[r2SCAN with HSE06 band edges] Ba2Y(CO3)2F3 [Pbcn], chlorine dopant on an oxygen site (Cl_O), crystallographic site 8d, x/a = 0.09, y/b = 0.48, z/c = 0.89 (remark: further charges may be stable): E(1+/1−) - E_VBM = 3.99 eV, E_CBM - E(1+/1−) = 3.37 eV
[DD-RSH-CAM] BaBi2O4 [C2/m], bismuth on the barium site (Bi_Ba) (remark: further charges may be stable): E(3+/1+) - E_VBM = 0.94 eV, E_CBM - E(3+/1+) = 3.60 eV
[r2SCAN+rVV10 with HSE06 band edges] ordered CdTe0.75Se0.25 [Pmm2], native selenium interstitial (Se_i): E(1+/0) - E_VBM = 0.03 eV, E_CBM - E(1+/0) = 1.36 eV
[DD-RSH-CAM] Bi4GeTe7 [P-3m1], tellurium monovacancy (V_Te), Wyckoff position 2d (1/3, 2/3, 0.65) (remark: further charges may be stable): E(2+/0) - E_VBM = 0.44 eV, E_CBM - E(2+/0) = 0.35 eV, E(0/2−) - E_VBM = 0.64 eV, E_CBM - E(0/2−) = 0.14 eV